PBE gives TaSbO5 in P2/m (+1.6% biaxial strain in the (001) plane) an E_strain of 7.953 meV/atom and a ⟨σ_∥⟩ (tension positive) of 5.770 GPa. GFN1-xTB (tight binding) predicts that GeSi4 in R3m (-1.5% uniaxial strain along [11-20]) has an E_strain of 1.921 meV/atom and a uniaxial stress σ (positive in tension) of -1.839 GPa. PET-OMat-S+D3(BJ) (machine-learned potential) predicts that portlandite (CaH2O2) (-1.5% biaxial strain in the (0001) plane) has an E_strain of 1.928 meV/atom and a ⟨σ_∥⟩ (tension positive) of -2.005 GPa. PBE predicts that InAlSb2 in R3m (-3% uniaxial strain along [0001]) has an E_strain of 7.030 meV/atom and a uniaxial stress σ (positive in tension) of -2.232 GPa. PBEsol predicts that Co3Cu2 in P-3m1 (+3.6% uniaxial strain along [0001], other dimensions held) (remark: doubtful) has an E_strain of 13.99 meV/atom. LDA predicts that SnO2 in P6_3mc (+3% biaxial strain in the (0001) plane) has an E_strain of 23.80 meV/atom and a ⟨σ_∥⟩ (tension positive) of 9.911 GPa. PBE+D3(BJ) predicts that In3AlSb3As in Pm (+3.6% uniaxial strain along [010]) has an E_strain of 6.528 meV/atom and a uniaxial stress σ (positive in tension) of 1.824 GPa. PBEsol predicts that BaSrNBr in R3m (+1.2% uniaxial strain along [0001]) has an E_strain of 0.817 meV/atom and a uniaxial stress σ (positive in tension) of 0.851 GPa. MACE-MPA-0 (machine-learned potential) predicts that YTiGe in P4/nmm (+1.2% biaxial strain in the (001) plane) has an E_strain of 3.216 meV/atom and a ⟨σ_∥⟩ (tension positive) of 2.020 GPa. MACE-MPA-0 (machine-learned potential) predicts that Ag3Zn3CdSn in Pmm2 (-0.8% biaxial strain in the (100) plane) has an E_strain of 0.500 meV/atom and a ⟨σ_∥⟩ (tension positive) of -0.541 GPa. PBEsol predicts that rock-salt LaP (+1.2% biaxial strain in the (001) plane) has an E_strain of 4.287 meV/atom and a ⟨σ_∥⟩ (tension positive) of 2.212 GPa. MACE-MPA-0 (machine-learned potential) gives Hf4TiCN4 in R3m (-3% biaxial strain in the (0001) plane) an E_strain of 35.75 meV/atom and a ⟨σ_∥⟩ (tension positive) of -17.36 GPa. MACE-MPA-0+D3(BJ) (machine-learned potential) gives K3GaSe3 in P2_1/c (-3% biaxial strain in the (010) plane) an E_strain of 8.601 meV/atom and a ⟨σ_∥⟩ (tension positive) of -1.569 GPa. CHGNet 0.3.0 (machine-learned potential) predicts that InGa3O6 in R3 (+3% biaxial strain in the (0001) plane) has an E_strain of 18.68 meV/atom and a ⟨σ_∥⟩ (tension positive) of 9.012 GPa. PBE predicts that InAlO3 in R32 (-1.2% biaxial strain in the (10-10) plane) has an E_strain of 3.262 meV/atom and a ⟨σ_∥⟩ (tension positive) of -3.830 GPa. LDA predicts that CdCuO2 in P3m1 (+2.4% uniaxial strain along [0001], other dimensions held) (remark: doubtful) has an E_strain of 5.532 meV/atom and a uniaxial stress σ (positive in tension) of 5.393 GPa. PBEsol gives B3 BeSe (-1.2% uniaxial strain along [111]) an E_strain of 1.355 meV/atom and a uniaxial stress σ (positive in tension) of -1.919 GPa. PET-OMat-S (machine-learned potential) predicts that Co2Ni2Cu in R3m (-0.75% biaxial strain in the (0001) plane) has an E_strain of 1.606 meV/atom and a ⟨σ_∥⟩ (tension positive) of -3.184 GPa. rigid-ion Morse (force field) predicts that MgZnO2 in P-4m2 (+1.5% biaxial strain in the (001) plane) has an E_strain of 1.016 meV/atom and a ⟨σ_∥⟩ (tension positive) of 0.867 GPa. PET-MAD-S 1.6 (machine-learned potential) predicts that ScRh6C2Se2 in Pm (+2% biaxial strain in the (010) plane) has an E_strain of 4.926 meV/atom and a ⟨σ_∥⟩ (tension positive) of 2.672 GPa. MACE-MPA-0+D3(BJ) (machine-learned potential) gives a 2D sheet of HfZrSe4 (+1.2% uniaxial strain in its plane, at right angles to a shortest lattice vector) an E_strain of 1.194 meV/atom and an in-plane uniaxial stress (+ tensile, − compressive) of 0.768 N/m. PBEsol gives LaYAl2O6 in R32 (-2.4% biaxial strain in the (0001) plane) an E_strain of 18.97 meV/atom and a ⟨σ_∥⟩ (tension positive) of -12.20 GPa. MEAM (force field) gives MnFe2Ni9 in P-3m1 (+4.5% biaxial strain in the (0001) plane, other dimensions held) an E_strain of 51.70 meV/atom and a ⟨σ_∥⟩ (tension positive) of 14.41 GPa. MEAM (force field) predicts that MnFeCo6 in P4/mmm (-1.6% biaxial strain in the (110) plane) has an E_strain of 6.216 meV/atom and a ⟨σ_∥⟩ (tension positive) of -5.585 GPa.